According to r²SCAN, Si solute atom at the [001] symmetric tilt Σ5 (210) grain boundary in face-centred cubic Ir (0.83 nm² per solute atom) (remark: not checked against measurements; the fracture surfaces are metastable) has a free-surface segregation energy from a substitutional site in bulk Ir (negative if bound) (solute at its most stable site on either fracture surface) of -1.97 eV.